{"formula": "HfO2", "sg": "Pca21", "case": "vacancy–vacancy defect pair (V_O–V_O), charge +1, spin 1/2, on the O site with 3 Hf at a mean 2.10 Å and the O site with 4 Hf at a mean 2.18 Å, about C1 symmetry, nucleus: Hf with 5 O at 2.03 to 2.22 Å, 3.85 Å from the atom with the most spin", "xc": "r2SCAN on HSE06 geometries", "remark": "hardly checked against measurements for such a metal; the electron may be partly the host's own; the orbital term is left out, and may be large; the isotropic part lacks core polarization", "¹⁷⁷Hf isotropic hyperfine parameter a_iso [MHz]": 26.2, "axial part (A∥ − A_iso)/2 of the ¹⁷⁷Hf hyperfine tensor [MHz]": 7.35}